With RPBE, we obtain for Cl diffusion along the Σ3 (111)[1-10] symmetric tilt grain boundary in fcc Ir (remark: the same calculation in r2SCAN missed its lab check) a migration barrier of the pair of substitutional Cl and a vacancy on Ir sites (along [1-10]) of 2.85 eV and a migration barrier of the pair of substitutional Cl and a vacancy on Ir sites (along [11-2]) of 2.85 eV.